According to binary-encounter-Bethe (BEB) theory on Hartree-Fock orbitals with an ωB97M-V threshold, gaseous AlF(OH)2 (name: fluorodihydroxoaluminium) (remark: not checked against measurements) has a total electron-impact ionization cross section at 15 eV of 0.219 Å², a total electron-impact ionization cross section at 20 eV of 1.26 Å², a total electron-impact ionization cross section at 30 eV of 3.40 Å², a total electron-impact ionization cross section at 50 eV of 5.52 Å², a total electron-impact ionization cross section at 70 eV of 6.32 Å² and a total electron-impact ionization cross section at 100 eV of 6.58 Å².